crystal & space group & system & theory & remark & r2SCAN energy of CH4 fragments coadsorbed on neighboring sites [eV] \\
\hline
La2NiC & Cmcm & (010) surface & DFT (r2SCAN) & on the LaC side of (010), C next to C and La, H to C & -2.38 \\
ZrCu5 & F-43m & (111) surface & DFT (r2SCAN) & on the second side of (111), nearest to Cu & -0.43 \\
Pd7Se6 & P4/mmm & (001) face & DFT (r2SCAN) & on the Pd5Se4 side of (001), next to Pd & 0.61 \\
Mg2GeSiN4 & Pc & (010) surface & DFT (r2SCAN) & on (010), C next to Ge, H to N & -2.32 \\
Zr4N5 & C2/m & (31-2) face & DFT (r2SCAN) & on (31−2), C next to Zr, H to N & 0.35 \\
Sr2Ga & Pnma & (001) surface & DFT (r2SCAN) & on (001), C next to Sr, H to Ga and Sr & -0.26 \\
ScCoGe & Pnma & (101) face & DFT (r2SCAN) & on (101), nearest to Co & -0.45 \\
HfWC2 & R-3m & (10-14) face & DFT (r2SCAN) & on (10−14), nearest to C and Hf & 0.37 \\
Ca6NiCu5As6 & Amm2 & (231) face & DFT (r2SCAN) & on the NiCu3As2 side of (231), C next to Ca and Ni, H to Ca, Cu and Ni & -0.65 \\
CdSiN2 & Pna21 & (100) surface & DFT (r2SCAN) & on (100), C next to Cd, H to N & -0.98 \\
TbPtGe & Pnma & (101) face & DFT (r2SCAN) & on (101), nearest to Pt and Tb & 0.08 \\
Sc5Pt3 & P63/mcm & (0001) face & DFT (r2SCAN) & on (0001), C next to Sc, H to Pt & -0.29 \\
Sc3ZrCo2Ga2 & Pn-3m & (110) face & DFT (r2SCAN) & on the Sc2CoGa side of (110), C next to Sc, H to Co, Sc and Zr & -0.77 \\
BaAc2O4 & Pnma & (001) surface & DFT (r2SCAN) & on (001), C next to Ac and Ba, H to O & 0.82 \\
LiThCu4 & Cmmm & (110) face & DFT (r2SCAN) & on the ThCu side of (110), C next to Th, H to Cu, Li and Th & -0.74 \\
Sm3BeAlO7 & P63 & (11-20) surface & DFT (r2SCAN) & on (11−20), C next to Sm, H to O & 0.51 \\